Computed values

amorphous InGaZnO4 of low density (5.53 g/cm³), O atom (bonded to 1 Ga and 3 Zn; 3.63 Å from the defect) at an O vacancy (charge +2; the missing O was bonded to 1 Ga and 2 Zn; nearest metals Zn at 2.2 Å, Ga at 2.3 Å, Zn at 2.5 Å, Zn at 3.1 Å and Ga at 3.7 Å) / LAK on r2SCAN geometries (remark: such values missed their lab check; a learned potential made the glass) / quadrupole coupling C_Q of ¹⁷O 1.74 MHz